r2SCAN + a wind-force scattering model run on Ru (space group P63/mmc), jump of one solute Sb atom into a neighboring Ru vacancy, 2.7 Å jump with fractional vector 1, 1, 0 (remark: this method missed its lab check; its sign is often wrong in transition metals) finished: electron-wind coefficient K = Z*_wind ρ for current along the jump (negative for a push along the electron flow) = 107 μΩ-cm